Q: What does DFT-r2SCAN give for La2TbAg (I4/mmm)?
A: The cell volume per atom is 31 Å3/atom.

Task: estimate the r2SCAN+rVV10 result for HfNbS3Te (P3m1) (ε = +1.5% along [1-100], all other strain components zero).
Answer: electronic density of states near the Fermi level (within about 0.2 eV) 0.513 states/eV per atom, E(ε) − E(0) 1.988 meV per atom and applied uniaxial stress (σ > 0 for tension) 1.929 GPa

Q: What does WC give for Pb5ZnS3Te3 (P3m1) (remark: doubtful: the gap is so narrow that the bands may be inverted)?
A: The electron effective mass is 0.19 m0.

Q: What does DFT-PBEsol give for MgNbRuAl (F-43m)?
A: The calculated minimum vertical band gap is 0.951 eV.

Q: What does DFT-r2SCAN give for Ga5N2P2As (Imm2)?
A: The lattice parameter a is 3.652 Å, the cell parameter along the b axis is 3.652 Å, the lattice constant c is 24.97 Å, the theoretical density is 5.120 g/cm3, the average distance from each atom to its closest neighbor is 2.187 Å and the shortest P nearest-neighbour distance is 2.309 Å.

Task: estimate the DFT-r2SCAN result for UNiSn2 (P4/nmm) (remark: not the ground state; doubtful).
Answer: formation energy -0.3 eV/atom

Q: What does DFT-r2SCAN give for Ta2NbW5 (Cmmm)?
A: The electronic density of states near the Fermi level (within about 0.4 eV) is 0.528 states/eV per atom, the Voigt–Reuss–Hill shear modulus is 105.3 GPa, the polycrystalline Young's modulus (Hill) is 279.7 GPa, the ν_VRH is 0.328, the polycrystalline P-wave velocity is 4.883 km/s and the vt (polycrystal) is 2.471 km/s.

Task: estimate the BEEF-vdW result for LiSmPd2P2 (P-3m1) (+1.2% uniaxial strain along [1-100]).
Answer: magnetic moment 0.9 Bohr magnetons per atom